Crystal; Symmetry; System; Functional; Remark; Intrinsic diffusion activation energy (equilibrium vacancies) [eV]; Activation energy of diffusion at a fixed vacancy concentration [eV]
Zr; P6₃/mmc, no. 194; vacancy-assisted yttrium migration, substituting for Zr, as a complex with a vacant Zr site; RPBE on r²SCAN geometries; the same calculation in r2SCAN missed its lab check on differences between solutes; 2.59; 0.54